- clean W(110) surface, surface W atom (bonded to 10 W, and to F of the adsorbate; level with the adsorbate-free surface's top heavy atom; one of 4 alike) beside intact adsorbed MoF6, adsorption density 0.88 nm⁻²: r²SCAN ΔSCF on r²SCAN+rVV10 geometries (remark: its lab check passed, but had no case like this; partly dissociated, with a bond stretched by over 18%; at best metastable, as a reacted form is lower) EB(W 4f7/2) (EF = 0, calibrated to one experimental line) 31.44 eV, ΔBE(W 4f7/2) vs. the substrate peak 0.05 eV, initial-state term of ΔEB(W 4f7/2) relative to the substrate line 0.21 eV, screening component of the substrate-referenced tungsten 4f7/2 binding-energy shift -0.16 eV